compound & space group & system & functional & remark & result \\
\hline
titanium monosilicide & Cmmm, no. 65 & - & GGA-PBEsol & without LO-TO splitting & highest-frequency Γ mode without LO–TO splitting 365 cm⁻¹ \\
Pb4ZnTe2Se3 & Cm, no. 8 & - & HSE06 hybrid DFT & - & atomic volume 30.5 Å³ per atom \\
NbZnAgO4 & I-4, no. 82 & cell parameters taken from AgZnVO4 & HSE06 hybrid DFT & - & calculated min. direct gap 4.370 eV \\
InSc2S & R3m, no. 160 & +3.38% [0001]/[1-100] shear strain & GGA-PBEsol & - & calculated bandgap 0.00 eV \\